Simulation summary

| formula | symmetry | case | method | result | experimental value |
|---|---|---|---|---|---|
| HgPt4S5 | P2/c | - | HSE06 with spin-orbit coupling | computed band gap 1.7 eV | - |
| Sr2Hg | I4/mmm, tetragonal | - | r2SCAN meta-GGA | average volume per atom 39 Å^3/atom | - |
| LiBaI3 | Cmcm, orthorhombic | - | r2SCAN+rVV10 | average volume per atom 36 Å^3/atom | - |
| SrCa2I6 | P-31m, trigonal | - | r2SCAN+rVV10 | average volume per atom 42 Å^3/atom | - |
| Y2ZnGa2O7 | P63mc, hexagonal | - | r2SCAN meta-GGA | conduction-band effective mass 0.41 m0 | - |
| Cs2LiInBi2 | Ibam | - | r2SCAN+rVV10 | hole effective mass in the heaviest direction 2.62 m0; energy separation between the highest and second-highest valence bands at the VBM k-point 0.13 eV; minimum CB to CB+1 separation ΔE_min around the CBM 0.13 eV; smallest energy separation to the next band among states near the valence band maximum 0.08 eV; average effective mass of the heavier carrier 0.51 m0; electron–hole directional contrast 1.6 | - |
| ZrOsP | Pnma, orthorhombic | - | r2SCAN meta-GGA | width of the hyperbolic energy window 0.00 eV; chroma √(a*² + b*²) 2; perceptual lightness L* 76; red–green coordinate a* 1; b* component in CIE L*a*b* color space 2; minimum plasma frequency over polarization directions 2.69 eV | - |
| Li2Mg(CN2)2 | P-3m1, trigonal | - | HSE06 hybrid DFT | ε(0) 7 | - |
| Cs2GeSe3 | C2/m, monoclinic | - | r2SCAN+rVV10 | theoretical density 4.31 g/cm^3; energy relative to competing phases -33 meV/atom; cohesive energy 3.36 eV per atom | Cs2GeSe3 (monoclinic): density 4.232 g/cm³ (single crystal, calculated from X-ray cell) |
| LaCdI5 | C2/m, monoclinic | - | a calculation of effective masses (r2SCAN on HSE06+D3's structure, without spin-orbit coupling) | splitting between the spin-up and spin-down valence band maxima 0.00 eV | - |
| RbBeP | P63/mmc, hexagonal | - | r2SCAN+rVV10 | computed band gap 1.1 eV | - |
| YbTh(PO4)2 | Pc, monoclinic | temperature: 300 | r2SCAN meta-GGA | κL along the highest-κ direction at 300 K (r2SCAN, BTE) 2.69 W/(m·K); κL (avg., isotopically pure, 300 K, r2SCAN-BTE) 2.27 W/(m·K); 4-phonon to total scattering rate ratio for heat-carrying modes (phonon BTE, r2SCAN, 300 K) 8 %; phonon mean free path at 50% cumulative lattice thermal conductivity at 300 K (BTE, r2SCAN) 24.6 nm; lattice thermal conductivity κa at 300 K from r2SCAN BTE calculations 1.87 W/(m·K); κ_lat,b (300 K, BTE, r2SCAN) 2.25 W/(m·K) | - |
| PrPd2Ag7(1 1 5) | P4/mmm, tetragonal | - | r2SCAN meta-GGA | work function Φ 4.0 eV | - |
| CaMg3In4 | P4/mmm, tetragonal | wavelength: 633, thickness: 10 | DFT (PBEsol) | chroma √(a*² + b*²) 1; solar-weighted absorptance of a planar surface 19 %; visible light transmission (VLT) at 10 nm film thickness 22 %; width of the hyperbolic energy window 0.00 eV; reflectance contrast between polarisations at 633 nm 4 points | - |
| AgMgF3 | R-3, rhombohedral | - | r2SCAN+rVV10 | energy relative to competing phases 59 meV/atom | - |
| ordered Cs2Te0.5S2.5 | Pmn21, orthorhombic | - | r2SCAN+rVV10 | maximum Brillouin figure of merit n⁷p²/(ρv) 3734.3 10⁻⁹ m² s/kg; pressure dependence of the mean index of refraction d⟨n⟩/dP 87.88 10⁻³ per GPa; maximum stress-optic constant C 77.3 per TPa; maximum acousto-optic figure of merit M2 for longitudinal waves 256.47 10⁻¹⁵ s³/kg | - |
| Na6HCl3 | P4mm, tetragonal | - | r2SCAN meta-GGA | minimum plasma frequency over polarization directions 0.20 eV; solar-weighted absorptance of a planar surface 63 %; quasi-static Q_LSPR (−ε1/ε2) at 633 nm 0.00; reflectance at 633 nm 34 %; reflectance contrast between polarisations at 633 nm 2 points | - |
| MnGeTe2 | Pm, monoclinic | - | r2SCAN+rVV10 | average volume per atom 25 Å^3/atom | - |
| ScCu2Si2 | I4/mmm, tetragonal | - | r2SCAN meta-GGA | phonon-limited resistivity at 300 K along the most conductive direction (r2SCAN) 9.53 micro-ohm cm; resistivity ratio of the least conductive to the most conductive direction at the r2SCAN level 1.13; phonon-limited resistivity at 77 K from the Ziman formula (r2SCAN) 1.13 micro-ohm cm; r2SCAN phonon-limited TCR at 300 K 0.39 % per K; τ_Drude(300 K) 24.0 fs; ħω_p (r²SCAN) 4.53 eV | - |
| Cu3TaTe2Se2 | Cmm2, orthorhombic | - | r2SCAN meta-GGA | theoretical density 6.61 g/cm^3; energy relative to competing phases 1 meV/atom; cohesive energy 4.12 eV per atom | - |
| GeIr2Se3 | R-3, rhombohedral | no spin | r2SCAN+rVV10 | average volume per atom 18 Å^3/atom | - |
| yttrium hydride oxide (YHO) | P4/nmm, tetragonal | - | r2SCAN meta-GGA | magnetization M 0.0 μB per atom | - |
| dimolybdenum phosphide (Mo2P) | Pmmn, orthorhombic | - | r2SCAN meta-GGA | formation energy per atom -0.3 eV per atom | - |
| ThAg2Bi2 | P-3m1, trigonal | - | r2SCAN meta-GGA | theoretical density 10.00 g/cm^3; energy relative to competing phases 163 meV/atom; cohesive energy 3.49 eV per atom | - |